CLa3Sn (Pm-3m); r²SCAN; enthalpy of formation: -0.6 eV per atom
Cd2O7PV (Cm); B3LYP; cell volume per atom: 14 Å3/atom
Mn2F5 (C2/m); r2SCAN+U; theoretical density: 3.28 g/cm3; formation energy ΔEcp relative to the most competing phases: 8 meV per atom; vs measured: Mn2F5 (phase not stated): density = 3.86 g/cm³ (powder, directly measured, not X-ray)
ReOCl4 (I4); r2SCAN+rVV10; maximum local moment m_max: 0.29 Bohr magnetons; saturation magnetic polarisation Js: 0.00 T; E(lowest non-FM order) − E(FM): -1 meV per magnetic atom
AlIS (P2/c); r²SCAN; theoretical density: 2.87 g/cm3; formation energy ΔEcp relative to the most competing phases: 30 meV per atom; atomisation energy per atom: 3.63 eV per atom
H12LiMg3Mn2 (P-4m2); r²SCAN; net magnetization: 0.2 μ_B/atom
B2Cr3Re (Fmm2); r²SCAN; enthalpy of formation: -0.3 eV per atom
spinel CoNi2O4 (Fd-3m); r2SCAN linear response; magnon bandwidth from linear-response theory: 313 meV; θCW (linear response): 1304 K; spin-wave stiffness D from linear response: 1199 meV Å²; linear-response mean-field estimate of the Curie point: 1304 K